Computed values

[r2SCAN meta-GGA] a-InGaZnO4 model prepared by cooling at 270 K/ps, O atom (bonded to 2 Ga and 1 Zn; 2.97 Å from the defect) at an O vacancy holding one H (charge +1; as H on metal; the missing O was bonded to 1 Ga and 3 Zn; nearest metals Ga at 1.8 Å, Zn at 2.1 Å, Zn at 2.3 Å, Zn at 2.8 Å and Zn at 2.9 Å) (remark: such values missed their lab check; a learned potential made the glass): quadrupole coupling C_Q of ¹⁷O = 4.78 MHz, field-gradient asymmetry η = 0.58